First-principles data

HISS predicts that a missing O atom near the interface of SiO2 with 4H-SiC(1-100) (a-SiO2 side, 4.4 Å from interface 1, site with 2 Si nearest neighbors) (remark: one site in one model; the same calculation in HSE06 missed its lab check) has a Fermi level above the 4H-SiC VBM at which charge states +2 and 0 have equal formation energy of 0.97 eV.